We ran r2SCAN on Cd on the Mg site in MgRhZn (I4mm) (1 in every 9 substituted) and found that its ΔE_sub is 0.47 eV.
We ran PBEsol on Ru2Co2CuAl5 (P4/mmm) and found that its volume is 12.4 Å³/atom.
We ran PBEsol on Li on the Cd site in CdSnAsSb (R3m) (1 in every 7 substituted) and found that its ΔE_sub is -0.15 eV.
When the (001) facet of rutile HfO2 (P4_2/mnm) (thickness t = 9.6 Å) is calculated with LDA, the VBM depth below vacuum is 6.29 eV.
We ran PBEsol on Cu2Cr3SbS8 (R-3m) and found that its average DOS within approximately ±0.4 eV of the Fermi level is 0.384 states/eV per atom, its electron spin polarization in an energy window around EF is 53.43 % and its largest atomic spin magnetic moment is 2.550 μ_B.
When Mg6RhBi2 (P-62m) is calculated with HSE06 (remark: doubtful: it includes the strain energy of another functional's geometry), the ΔEf is -0.37 eV per atom.
We ran r²SCAN+D3(BJ) on a neutral Te-on-S antisite (site 1 of 2) in ordered MoSSe0.5Te0.5 (P-6m2) (36-atom supercell) and found that its average outward breathing displacement of the defect's nearest neighbours is 0.127 angstrom and its displacement d_max of the most displaced host atom is 0.154 angstrom.
When a (10-10) surface slab of LiTl2TiCl6 (film thickness ~12 Å, plane indexed on the ordered lattice, I replacing the outermost Cl atoms) is calculated with PBEsol, the net magnetization is 0.10 Bohr magnetons per atom.
When Nb on the Mo site in Mo3Al2C (P4_132) (1 in every 12 substituted) is calculated with MGGAC (remark: doubtful: the cells may differ in a second way, such as a distortion that only some of them made, so their differences needn't come from the stated change), the average DOS within approximately ±0.4 eV of the Fermi level is 0.565 states/eV per atom.
We ran LDA on IrCu (Fddd) and found that its average DOS within approximately ±0.4 eV of the Fermi level is 0.959 states/eV per atom.
We ran r2SCAN on Sc2ZrN2 (R-3m) and found that its cell parameter a is 3.236 angstrom, its lattice parameter c is 23.93 angstrom, its calculated density is 4.802 g/cm^3, its avg. NN distance rNN is 2.224 angstrom and its min. internuclear distance is 2.204 angstrom.
When a (110) surface slab of Au2Al (~8 Å thick, outermost Al replaced by Ga) is calculated with r2SCAN (remark: doubtful), the average DOS within approximately ±0.2 eV of the Fermi level is 0.324 states/eV per atom.